First-principles data

formula	symmetry	system	theory	remark	result
LiGaS2	Pna21	bands: hse06, direction: fastest, kelvin: 300, field: 100, length: 50, height: 0.55	ensemble Monte Carlo (on r2SCAN's valleys corrected by HSE06, with an input set by hand)	with an input chosen by hand	average electron velocity over the first 50 nm at 100 kV/cm 0.99 10⁷ cm/s; μe along the field (Monte Carlo) 200 cm²/(V s)
tetragonal AgZn₂GaSe₄	I4̄2m	-	ensemble Monte Carlo (on r2SCAN's valleys corrected by HSE06)	-	average electron velocity over the first 50 nm at 100 kV/cm 3.72 10⁷ cm/s; electron vd (100 kV/cm) 0.69 10⁷ cm/s
trigonal InSiS₃	P3̄1m	-	ensemble Monte Carlo (on r2SCAN's valleys corrected by HSE06)	-	average electron velocity over the first 50 nm at 100 kV/cm 1.60 10⁷ cm/s; electron vd (100 kV/cm) 1.10 10⁷ cm/s
trigonal InSiO₃	P3̄1m	-	ensemble Monte Carlo (on r2SCAN's valleys corrected by HSE06)	-	average electron velocity over the first 50 nm at 100 kV/cm 1.22 10⁷ cm/s; electron vd (100 kV/cm) 1.29 10⁷ cm/s
orthorhombic Ca₂ZnP₂	Cmc2₁	-	ensemble Monte Carlo (on r2SCAN's valleys corrected by HSE06)	-	average electron velocity over the first 50 nm at 100 kV/cm 2.17 10⁷ cm/s; electron vd (100 kV/cm) 1.85 10⁷ cm/s
monoclinic CaHg₂Te₃	Cc	-	ensemble Monte Carlo (on r2SCAN's valleys corrected by HSE06)	-	average electron velocity over the first 50 nm at 100 kV/cm 3.05 10⁷ cm/s; electron vd (100 kV/cm) 0.47 10⁷ cm/s
orthorhombic BaMgTe₂	Pnma	-	ensemble Monte Carlo (on r2SCAN's valleys corrected by HSE06)	-	average electron velocity over the first 50 nm at 100 kV/cm 0.48 10⁷ cm/s; electron vd (100 kV/cm) 0.49 10⁷ cm/s
monoclinic Mg₂CdSe₃	Cc	-	ensemble Monte Carlo (on r2SCAN's valleys corrected by HSE06)	-	average electron velocity over the first 50 nm at 100 kV/cm 2.17 10⁷ cm/s; electron vd (100 kV/cm) 1.45 10⁷ cm/s
tetragonal MgZnSe₂	P4̄m2	-	ensemble Monte Carlo (on r2SCAN's valleys corrected by HSE06)	-	average electron velocity over the first 50 nm at 100 kV/cm 2.46 10⁷ cm/s; electron vd (100 kV/cm) 1.37 10⁷ cm/s
trigonal Mg₂In₂S₅	P3̄m1	-	ensemble Monte Carlo (on r2SCAN's valleys corrected by HSE06)	-	average electron velocity over the first 50 nm at 100 kV/cm 1.41 10⁷ cm/s; electron vd (100 kV/cm) 1.52 10⁷ cm/s
orthorhombic YGaN₂	Pna2₁	bands: hse06, direction: fastest, kelvin: 300, field: 100, length: 50	ensemble Monte Carlo (on r2SCAN's valleys corrected by HSE06)	-	average electron velocity over the first 50 nm at 100 kV/cm 1.29 10⁷ cm/s; μe along the field (Monte Carlo) 390 cm²/(V s)
CdZn3Se4	P-43m	-	ensemble Monte Carlo (on r2SCAN's valleys corrected by HSE06)	-	average electron velocity over the first 50 nm at 100 kV/cm 3.50 10⁷ cm/s; electron vd (100 kV/cm) 0.83 10⁷ cm/s
chalcopyrite LiInSe2	I-42d	bands: hse06, direction: fastest, kelvin: 300, field: 100, length: 50, alpha: 1.0	ensemble Monte Carlo (on r2SCAN's valleys corrected by HSE06, with an input set by hand)	with an input chosen by hand	average electron velocity over the first 50 nm at 100 kV/cm 1.83 10⁷ cm/s; μe along the field (Monte Carlo) 320 cm²/(V s)
Mg2ZnP2	P3m1	-	ensemble Monte Carlo (on r2SCAN's valleys corrected by HSE06)	with couplings borrowed from higher states	average electron velocity over the first 50 nm at 100 kV/cm 1.10 10⁷ cm/s; electron vd (100 kV/cm) 1.12 10⁷ cm/s
spinel CuIn₅S₈	-	bands: hse06, direction: fastest, kelvin: 300, field: 100, length: 50, mass: 0.19, screening: 0.084	ensemble Monte Carlo (on r2SCAN's valleys corrected by HSE06, with an input set by hand)	with an input chosen by hand	average electron velocity over the first 50 nm at 100 kV/cm 1.58 10⁷ cm/s; μe along the field (Monte Carlo) 300 cm²/(V s)
orthorhombic ZnGa₂GeN₄	Pmn2₁	bands: hse06, direction: fastest, kelvin: 300, field: 100, length: 50, alpha: 0.25	ensemble Monte Carlo (on r2SCAN's valleys corrected by HSE06, with an input set by hand)	with an input chosen by hand	average electron velocity over the first 50 nm at 100 kV/cm 2.31 10⁷ cm/s; μe along the field (Monte Carlo) 1700 cm²/(V s)
rhombohedral K₄CdAs₂	R3̄m	-	ensemble Monte Carlo (on r2SCAN's valleys corrected by HSE06)	-	average electron velocity over the first 50 nm at 100 kV/cm 1.63 10⁷ cm/s; electron vd (100 kV/cm) 0.62 10⁷ cm/s
tetragonal CaCdSe₂	P4̄m2	-	ensemble Monte Carlo (on r2SCAN's valleys corrected by HSE06)	-	average electron velocity over the first 50 nm at 100 kV/cm 1.79 10⁷ cm/s; electron vd (100 kV/cm) 1.19 10⁷ cm/s
tetragonal CuMg₂InSe₄	I4̄2m	bands: hse06, direction: fastest, kelvin: 300, field: 100, length: 50	ensemble Monte Carlo (on r2SCAN's valleys corrected by HSE06)	-	average electron velocity over the first 50 nm at 100 kV/cm 2.80 10⁷ cm/s; μe along the field (Monte Carlo) 820 cm²/(V s)
wurtz-stannite Cu₂CdSiS₄	-	-	ensemble Monte Carlo (on r2SCAN's valleys corrected by HSE06)	-	average electron velocity over the first 50 nm at 100 kV/cm 2.25 10⁷ cm/s; electron vd (100 kV/cm) 1.29 10⁷ cm/s
rhombohedral SbSiTe₃	R3̄	-	ensemble Monte Carlo (on r2SCAN's valleys corrected by HSE06)	-	average electron velocity over the first 50 nm at 100 kV/cm 0.84 10⁷ cm/s; electron vd (100 kV/cm) 0.36 10⁷ cm/s
Cu2Ga2Se3S	C2	-	ensemble Monte Carlo (on r2SCAN's valleys corrected by HSE06)	-	average electron velocity over the first 50 nm at 100 kV/cm 3.78 10⁷ cm/s; electron vd (100 kV/cm) 0.63 10⁷ cm/s
Cu2MgSiSe2S2	C2	bands: hse06, direction: fastest, kelvin: 300, field: 100, length: 50, height: 0.62	ensemble Monte Carlo (on r2SCAN's valleys corrected by HSE06, with an input set by hand)	with an input chosen by hand	average electron velocity over the first 50 nm at 100 kV/cm 2.22 10⁷ cm/s; μe along the field (Monte Carlo) 700 cm²/(V s)
Cd2SnGeP4	I-4	-	ensemble Monte Carlo (on r2SCAN's valleys corrected by HSE06)	-	average electron velocity over the first 50 nm at 100 kV/cm 4.24 10⁷ cm/s; electron vd (100 kV/cm) 0.73 10⁷ cm/s
monoclinic AgZnGaSe₃	Cm	-	ensemble Monte Carlo (on r2SCAN's valleys corrected by HSE06)	-	average electron velocity over the first 50 nm at 100 kV/cm 4.05 10⁷ cm/s; electron vd (100 kV/cm) 0.94 10⁷ cm/s
chalcopyrite CuAlS₂	I4̄2d	bands: hse06, direction: fastest, kelvin: 300, field: 100, length: 50, height: 0.83	ensemble Monte Carlo (on r2SCAN's valleys corrected by HSE06, with an input set by hand)	with an input chosen by hand	average electron velocity over the first 50 nm at 100 kV/cm 1.49 10⁷ cm/s; μe along the field (Monte Carlo) 450 cm²/(V s)